First-principles data

[HSE06] Zn3Se2Te (P63mc): lattice constant a = 4.130 angstrom, lattice parameter c = 20.34 angstrom